compound, space group, system, functional, S at carrier concentration 1e+18 cm⁻³ and T = 300 K [uV/K], S at carrier concentration 1e+19 cm⁻³ and T = 300 K [uV/K], S at carrier concentration 1e+20 cm⁻³ and T = 300 K [uV/K], S at carrier concentration 1e+21 cm⁻³ and T = 300 K [uV/K]
Li2MgPb, Fm-3m, valence-band holes, HSE06 + spin-orbit coupling, 2, 2, 2, 2